m-ZrO2 (111) slab in vacuum (P21/c, 5 cation layers), equilibrium in-plane lattice, per-area values based on the as-cut area, adsorbate-free by r²SCAN+rVV10 (remark: not checked against measurements) → mean cation Bader charge in cation layer 1 (counted from the surface, mean of both faces) 2.63 e, mean cation Bader charge in cation layer 2 (counted from the surface, mean of both faces) 2.67 e, mean cation Bader charge in cation layer 3 (counted from the surface, mean of both faces) 2.67 e
m-HfO2 (010) slab in vacuum (P21/c, 6 cation layers), pristine surfaces, ε_biaxial = +1.5% by r²SCAN+rVV10 (remark: not checked against measurements) → mean cation Bader charge in cation layer 1 (counted from the surface, mean of both faces) 2.62 e, mean cation Bader charge in cation layer 2 (counted from the surface, mean of both faces) 2.64 e, mean cation Bader charge in cation layer 3 (counted from the surface, mean of both faces) 2.66 e
m-Hf0.5Zr0.5O2 (001) slab in vacuum (P21/c, 8 cation layers), alternating planes of hafnium and zirconium, uptake of 2 H2O per 27 Å² cell on each face by r²SCAN+rVV10 (remark: not checked against measurements; sensitive to the arrangement of H) → mean cation Bader charge in cation layer 1 (counted from the face with the higher vacuum level) 2.66 e, mean cation Bader charge in cation layer 2 (counted from the face with the higher vacuum level) 2.66 e, mean cation Bader charge in cation layer 3 (counted from the face with the higher vacuum level) 2.66 e, mean cation Bader charge in cation layer 4 (counted from the face with the higher vacuum level) 2.66 e, mean cation Bader charge in cation layer 5 (counted from the face with the higher vacuum level) 2.66 e, mean cation Bader charge in cation layer 6 (counted from the face with the higher vacuum level) 2.66 e